{"formula": "Li2Ga", "sg": "Cmcm", "case": "+1.5% biaxial strain in the (010) plane", "xc": "PET-OMat-S (machine-learned potential)", "elastic strain energy [meV/atom]": 1.178, "average in-plane normal stress (+ tensile, − compressive) [GPa]": 0.821}
{"formula": "monoclinic In3N6Sc2Y", "sg": "C2/m, No. 12", "case": "uniaxially strained by +1.6% along [010]", "xc": "PET-OMAD-S (machine-learned potential)", "elastic strain energy [meV/atom]": 2.534, "uniaxial tensile stress (negative in compression) [GPa]": 3.869}
{"formula": "orthorhombic AlLaO3", "sg": "Imma, No. 74", "case": "uniaxially strained by +2% along [001]", "xc": "PBEsol", "elastic strain energy [meV/atom]": 4.028, "uniaxial tensile stress (negative in compression) [GPa]": 6.183}
{"formula": "O2Ti-II", "sg": "Pbcn, No. 60", "case": "under biaxial strain of +1% in the (100) plane", "xc": "rigid-ion Morse (force field)", "elastic strain energy [meV/atom]": 2.644, "average in-plane normal stress (+ tensile, − compressive) [GPa]": 3.998}
{"formula": "rhombohedral ordered Ga0.4Al0.6P0.2Sb0.8", "sg": "R3m, No. 160", "case": "under biaxial strain of +1% in the (0001) plane", "xc": "r2SCAN", "elastic strain energy [meV/atom]": 2.152, "average in-plane normal stress (+ tensile, − compressive) [GPa]": 1.274}
{"formula": "spinel CdIn2O4", "sg": "Fd-3m", "case": "+0.5% uniaxial strain along [110]", "xc": "WC", "elastic strain energy [meV/atom]": 0.067, "uniaxial tensile stress (negative in compression) [GPa]": 0.612}
{"formula": "GaAlP2", "sg": "Cm", "case": "+1.6% biaxial strain in the (001) plane", "xc": "GFN1-xTB (tight binding)", "elastic strain energy [meV/atom]": 4.155, "average in-plane normal stress (+ tensile, − compressive) [GPa]": 1.883}
{"formula": "orthorhombic Ge6Si5Sn", "sg": "Pmm2, No. 25", "case": "uniaxially strained by +1.5% along [010]", "xc": "SevenNet-0 (machine-learned potential)", "elastic strain energy [meV/atom]": 1.008, "uniaxial tensile stress (negative in compression) [GPa]": 0.911}
{"formula": "rock-salt AgCl", "case": "+1.5% axial strain along [110] at fixed cross-section", "xc": "LDA", "elastic strain energy [meV/atom]": 1.172, "uniaxial tensile stress (negative in compression) [GPa]": 1.239}
{"formula": "alpha-Bi2O3", "sg": "P21/c, No. 14", "case": "under biaxial strain of +3% in the (010) plane", "xc": "CHGNet 0.3.0+D3(BJ) (machine-learned potential)", "remark": "doubtful: it relaxed to a cell whose proportions differ from the given one's by over 8%", "elastic strain energy [meV/atom]": 8.606, "average in-plane normal stress (+ tensile, − compressive) [GPa]": 2.883}
{"formula": "rhombohedral Co3PtSi4", "sg": "R3, No. 146", "case": "shear strain of +1.12% between the [11-20] and [0001] directions", "xc": "PET-OMat-S (machine-learned potential)", "elastic strain energy [meV/atom]": 0.320, "τ_shear [GPa]": 0.785}
{"formula": "trigonal ordered Hg0.5Zn0.5S0.5Te0.5", "sg": "P3m1, No. 156", "case": "under biaxial strain of +0.75% in the (0001) plane", "xc": "Stillinger-Weber (force field)", "elastic strain energy [meV/atom]": 0.988, "average in-plane normal stress (+ tensile, − compressive) [GPa]": 0.774}
{"formula": "Hf2ZrNbN4", "sg": "P2/m", "case": "+2.4% biaxial strain in the (001) plane, other dimensions held", "xc": "SevenNet-0 (machine-learned potential)", "elastic strain energy [meV/atom]": 24.35, "average in-plane normal stress (+ tensile, − compressive) [GPa]": 13.29}
{"formula": "β-Ge2Hg3K2S8", "case": "shear strain of +1.12% between the [001] and [010] directions", "xc": "PBE", "elastic strain energy [meV/atom]": 0.080, "τ_shear [GPa]": 0.093}
{"formula": "BeZnSeTe", "sg": "P3m1", "case": "+0.75% biaxial strain in the (0001) plane", "xc": "PBE", "elastic strain energy [meV/atom]": 0.950, "average in-plane normal stress (+ tensile, − compressive) [GPa]": 0.932}
{"formula": "K2TaNbO6", "sg": "P4mm", "case": "-1.6% biaxial strain in the (001) plane", "xc": "PBE", "elastic strain energy [meV/atom]": 7.217, "average in-plane normal stress (+ tensile, − compressive) [GPa]": -5.127}
{"formula": "rhombohedral ordered Ge1.5Si1.5N4", "sg": "R-3m, No. 166", "case": "under biaxial strain of +1.5% in the (0001) plane", "xc": "SevenNet-0 (machine-learned potential)", "elastic strain energy [meV/atom]": 8.322, "average in-plane normal stress (+ tensile, − compressive) [GPa]": 9.213}
{"formula": "Al2PAs", "sg": "Cm", "case": "-0.5% uniaxial strain along [100]", "xc": "PBEsol", "elastic strain energy [meV/atom]": 0.224, "uniaxial tensile stress (negative in compression) [GPa]": -0.651}
{"formula": "SSeW", "case": "atomically thin sheet, strained +1% along both in-plane axes", "xc": "GFN1-xTB (tight binding)", "elastic strain energy [meV/atom]": 2.420, "mean in-plane 2D stress (positive = tensile) [N/m]": 1.249}
{"formula": "rhombohedral Mo6S8Sn", "sg": "R-3, No. 148", "case": "under biaxial strain of +0.8% in the (10-10) plane", "xc": "PBEsol", "elastic strain energy [meV/atom]": 1.010, "average in-plane normal stress (+ tensile, − compressive) [GPa]": 1.206}
{"formula": "Pt6Ge2Si", "sg": "P-6", "case": "-0.8% biaxial strain in the (11-20) plane", "xc": "MACE-MPA-0 (machine-learned potential)", "elastic strain energy [meV/atom]": 0.460, "average in-plane normal stress (+ tensile, − compressive) [GPa]": -0.608}
{"formula": "rhombohedral InN7Sc6", "sg": "R-3m, No. 166", "case": "+4.5% (0001) biaxial strain, out-of-plane dimension fixed", "xc": "PET-MAD-S 1.6 (machine-learned potential)", "elastic strain energy [meV/atom]": 64.92, "average in-plane normal stress (+ tensile, − compressive) [GPa]": 18.24}
{"formula": "trigonal ordered CdSe0.5Te0.5", "sg": "P3m1, No. 156", "case": "under biaxial strain of +3% in the (0001) plane", "xc": "PBEsol", "elastic strain energy [meV/atom]": 12.46, "average in-plane normal stress (+ tensile, − compressive) [GPa]": 2.168}
{"formula": "rhombohedral CdPbSSe", "sg": "R3m, No. 160", "case": "under biaxial strain of +1% in the (11-20) plane", "xc": "PET-OMAD-S (machine-learned potential)", "elastic strain energy [meV/atom]": 1.310, "average in-plane normal stress (+ tensile, − compressive) [GPa]": 0.854}